First-principles data

AsBiSr3 (Pm-3m, #221) | PBE+D3(BJ) | theoretical energy band gap 0.00 eV
SnCdZn2O4 (Amm2) | DFT (PBE) | crystallographic density Dx 5.535 g/cm3 | average nearest-neighbor distance ⟨dNN⟩ 2.069 angstrom | unit-cell edge length a 3.442 angstrom | length of lattice vector b 8.219 angstrom | c-axis lattice parameter 9.033 angstrom | average of the 4 shortest interatomic distances from the Sn site 2.310 angstrom
HfO6PbSrTi (I-4, #82), -2% biaxial strain in the (100) plane | DFT (PBE) (remark: doubtful) | directionally averaged hole effective mass (harmonic mean) 1.209 m_0
39R-CSi, +3% biaxial strain in the (0001) plane | DFT (PBEsol) | me* 0.45 m_0 [experiment: unstrained CSi (α, wurtzite, P63mc): electron mass = 0.6 m_e]
Se2S (C2), -3% biaxial strain in the (001) plane, other dimensions held | HSE06@PBE | theoretical min. direct gap 1.489 eV
Se2Sn, free-standing 2D crystal | hybrid DFT (HSE06) | theoretical min. direct gap 1.833 eV
Al5GaN6 (P31m, #157), +2% biaxial strain in the (11-20) plane, other dimensions held | DFT (PBE) | ΔE vs. the undeformed cell 11.77 meV per atom | mean in-plane stress σ∥ (positive = tensile) 8.482 GPa
AlMoN2 (P-3m1, #164) | DFT (PBE) | density of states within about 0.2 eV of the Fermi energy 0.280 states/eV per atom | average vF 6.503 10⁵ m/s